Simulation summary

* adsorbed SiH3SiH2 on Rh(211) with preadsorbed Si at 3.7 atoms/nm², slab cell with a surface area of 1.07 nm²: RPBE//rev-vdW-DF2 (remark: the same calculation in rev-vdW-DF2 missed its lab check on clean surfaces; a bond is so stretched that an adsorbate may be little more than its pieces; a pose with a barely broken bond is lower; an adsorbed state may be short-lived) formation energy (against SiH4(g) and H2(g)) -1.61 eV